Simulation summary

* rhombohedral Pb5 S1 Se3 Te1 (R3m, #160): r2SCAN meta-GGA unit-cell parameter a 4.390 Å, unit-cell edge length c 53.72 Å, ρ 7.960 g/cm^3, mean nearest-neighbor separation 3.080 Å
* In3AlP3N (Pmm2): r2SCAN+SOC average DOS within approximately ±0.2 eV of the Fermi level 0.023 states/eV per atom
* Mg2CdZnTeSe3 (Pmm2): vdW-DF3-opt1 calculated energy gap 1.27 eV
* La2AsSb (P4/mmm): DFT (PBEsol) lowest Γ-point phonon frequency excluding acoustic modes (imaginary reported as negative) 65.17 1/cm
* orthorhombic O4 Sb1 Sc1 (Cmmm, #65), uniaxially strained by +1.6% along [010]: DFT (PBEsol) elastic strain energy 2.319 meV atom⁻¹, uniaxial stress (tension positive) 4.170 GPa
* Cu2CdSnSeTe3 (Cm), +3% uniaxial strain along [010]: HSE06 hybrid DFT calculated energy gap 0.61 eV
* TaIrPtNi (I-4m2): DFT-LDA (remark: doubtful: it includes the strain energy of another functional's geometry) formation energy from the elements -0.57 eV per atom
* monoclinic La2 Na2 S3 Se1 (Cm, #8): r2SCAN meta-GGA volume per atom 26.3 Å³ per atom
* monoclinic Al1 P1 S3 (C2/m, #12): HSE06+D3(BJ) calculated energy gap 2.02 eV
* Zn4Si (I-42m): SOGGA average DOS within approximately ±0.2 eV of the Fermi level 0.306 states/eV per atom, Drude plasma energy ħω_p averaged over directions 7.111 eV, free-carrier plasma energy in the ab plane 7.184 eV, ħω_p,c 6.962 eV, orientationally averaged ρλ figure of merit 10.68 10⁻¹⁶ Ω m², basal-plane ρλ 10.61 10⁻¹⁶ Ω m²
* monoclinic Cd1 F2 H2 O2 Sr1 (Pm, #6), keeping the CaCdH$_2$O$_2$F$_2$ lattice: HSE06+BSE binding energy of the lowest Q = 0 exciton 1.051 eV, lowest bright exciton energy 4.156 eV, refractive index at 589 nm including excitonic effects 1.675
* monoclinic N4 Ti1 Y3 (Pm, #6): HSE06 hybrid DFT lowest Γ-point phonon frequency excluding acoustic modes (imaginary reported as negative) 95.97 1/cm
* trigonal Hg1 Mg2 Se8 Zn5 (P3m1, #156): PBEsol+D3(BJ) volume per atom 23.9 Å³ per atom
* tetragonal Ca1 Y4 (I4/m, #87): rev-vdW-DF2 calculated energy gap 0.00 eV
* monoclinic Au6 Rb2 S1 Se3 (Cm, #8): DFT (PBEsol) incompressibility 15 GPa
* HfTaV4 (F-43m): PET-OMat-S (machine-learned potential) (remark: without LO-TO splitting) top zone-centre optical mode 308 1/cm